[PBEsol] ordered Hf0.5Zr0.5SiO4 (I-4m2), at 3 GPa: lattice constant a = 6.566 Å, lattice constant c = 5.954 Å, density = 5.873 g/cm³, mean distance to the nearest neighbour = 1.706 Å, shortest distance from O to its first shell of neighbours = 1.625 Å, longest distance from O to its first shell of neighbours = 1.625 Å